Calculated properties

Crystal  System  Theory  Remark  Mean bond length of N bound to 3 cations (at the polarization's negative face) [Å]  Mean Bader charge of N bound to 3 cations (at the polarization's negative face) [e]
(0001)-cut slab of B4 (wurtzite, P63mc) GaN with 3 cationic layers and vacuum on both sides  bare, faces named by its polarization as cut  r2SCAN+rVV10  not checked against measurements; the film left that phase as it relaxed, and what it became depends on the search  1.84  -1.63